Simulation summary

Within DFT (r2SCAN), Ba2Ca4N (I4/mmm) is found to have a nearest-neighbour Ca–N distance of 2.36 Å and a nearest-neighbour Ba–Ca distance of 4.06 Å. Cs2Rb2V2O7 (C2/m) was studied in DFT (r2SCAN), where its nearest-neighbour V–O distance equals 1.68 Å, its nearest-neighbour Rb–O distance equals 2.79 Å and its nearest-neighbour Cs–O distance equals 3.02 Å. Sr6PdAu (R-3) was studied in DFT (r2SCAN), where its nearest-neighbour Sr–Pd distance equals 3.04 Å and its nearest-neighbour Sr–Au distance equals 3.12 Å. Within r2SCAN+rVV10, MnSeS (R3m) is found to have a nearest-neighbour Mn–S distance of 2.35 Å and a nearest-neighbour Mn–Se distance of 2.46 Å. Ag5SbO4 (C2/m) was studied in DFT (r2SCAN), where its nearest-neighbour Sb–O distance equals 1.93 Å and its nearest-neighbour Ag–O distance equals 2.29 Å. Co2MnGa (P4/mmm) was studied in DFT (r2SCAN), where its nearest-neighbour Co–Ga distance equals 2.46 Å and its nearest-neighbour Co–Mn distance equals 2.46 Å. Ti3FeAl3Si2 (P-62m) was studied in DFT (r2SCAN), where its nearest-neighbour Fe–Al distance equals 2.43 Å, its nearest-neighbour Al–Si distance equals 2.47 Å and its nearest-neighbour Ti–Fe distance equals 2.53 Å. C38H24Co2N6O10 (P-1) was studied in r2SCAN+rVV10, where its nearest-neighbour N–H distance equals 1.02 Å, its nearest-neighbour H–C distance equals 1.08 Å, its nearest-neighbour C–O distance equals 1.23 Å, its nearest-neighbour N–C distance equals 1.34 Å, its C–C nearest-neighbor distance equals 1.38 Å and its nearest-neighbour Co–O distance equals 1.98 Å. Within r2SCAN+rVV10, LaZrSe3 (C2/m) is found to have a nearest-neighbour Zr–Se distance of 2.69 Å and a nearest-neighbour La–Se distance of 2.93 Å. Y4Pd15In (P4/mmm) was studied in DFT (r2SCAN), where its nearest-neighbour Pd–In distance equals 2.81 Å, its Pd–Pd nearest-neighbor distance equals 2.81 Å and its nearest-neighbour Y–Pd distance equals 2.89 Å. Mg4Cu3 (I4/mmm) was studied in DFT (r2SCAN), where its Cu–Cu nearest-neighbor distance equals 2.50 Å and its nearest-neighbour Mg–Cu distance equals 2.69 Å. NaCeCu2Cl8 (P-1) was studied in r2SCAN+U, where its nearest-neighbour Cu–Cl distance equals 2.24 Å, its nearest-neighbour Ce–Cl distance equals 2.59 Å and its nearest-neighbour Na–Cl distance equals 2.76 Å. Within DFT (r2SCAN), MgRh6Zn (C2/m) is found to have a Rh–Rh nearest-neighbor distance of 2.67 Å, a nearest-neighbour Rh–Zn distance of 2.67 Å and a nearest-neighbour Mg–Rh distance of 2.70 Å. LiBa5GaN3F5 (Pnma) was studied in DFT (r2SCAN), where its nearest-neighbour Ga–N distance equals 1.89 Å, its nearest-neighbour Li–F distance equals 1.95 Å and its nearest-neighbour Ba–N distance equals 2.68 Å. Ti3Zn2Al (P4/mmm) was studied in DFT (r2SCAN), where its nearest-neighbour Ti–Zn distance equals 2.78 Å and its Al–Al nearest-neighbor distance equals 2.80 Å. Within r2SCAN+rVV10, Rb3Tl2Cl3F2 (I4/mmm) is found to have a nearest-neighbour Tl–F distance of 2.58 Å and a nearest-neighbour Rb–Cl distance of 3.20 Å. CaPdO3 (R-3) was studied in DFT (r2SCAN), where its nearest-neighbour Pd–O distance equals 2.01 Å and its nearest-neighbour Ca–O distance equals 2.22 Å. Within DFT (r2SCAN), ZrZn2Al (P4/mmm) is found to have a Zn–Zn nearest-neighbor distance of 2.85 Å and a nearest-neighbour Zr–Al distance of 2.85 Å. Within DFT (r2SCAN), Ca2NiCuSn4 (Amm2) is found to have a nearest-neighbour Ni–Sn distance of 2.48 Å, a nearest-neighbour Cu–Sn distance of 2.51 Å, a nearest-neighbour Ca–Cu distance of 3.33 Å and a nearest-neighbour Ca–Sn distance of 3.34 Å. Within DFT (r2SCAN), Ta5VSn2 (P-4m2) is found to have a nearest-neighbour Ta–V distance of 2.62 Å, a Ta–Ta nearest-neighbor distance of 2.63 Å and a nearest-neighbour V–Sn distance of 2.92 Å. Na2HgGeS4 (I-4) was studied in r2SCAN+rVV10, where its nearest-neighbour Ge–S distance equals 2.22 Å, its nearest-neighbour Hg–S distance equals 2.54 Å and its nearest-neighbour Na–S distance equals 2.68 Å. Eu2Cu5Al5 (Pmmm) was studied in DFT (r2SCAN), where its Cu–Cu nearest-neighbor distance equals 2.54 Å, its nearest-neighbour Cu–Al distance equals 2.55 Å and its nearest-neighbour Eu–Cu distance equals 3.04 Å. KAcCr2O8 (P-3m1) was studied in DFT (r2SCAN), where its nearest-neighbour Cr–O distance equals 1.59 Å, its nearest-neighbour Ac–O distance equals 2.48 Å and its nearest-neighbour K–O distance equals 2.88 Å. Cd3UO6 (R-3) was studied in DFT (r2SCAN), where its nearest-neighbour U–O distance equals 2.09 Å and its nearest-neighbour Cd–O distance equals 2.22 Å.